DFT results

ordered AlAs0.25P0.25Sb0.5 (Pm) was studied in HSE (remark: doubtful: it includes the strain energy of another functional's geometry), where its enthalpy of mixing ΔH_mix from the R3m end members Al2AsSb and Al2PSb equals 1.437 meV per atom.
Within GGA-PBEsol, Al6AsP2Sb3 (Cm) (remark: doubtful: it includes the strain energy of another functional's geometry) is found to have an enthalpy of mixing ΔH_mix from the R3m end members Al2AsSb and Al2PSb of -0.493 meV per atom.
Al6As2PSb3 (Cm) was studied in HSE (remark: doubtful: it includes the strain energy of another functional's geometry), where its enthalpy of mixing ΔH_mix from the R3m end members Al2AsSb and Al2PSb equals -0.653 meV per atom.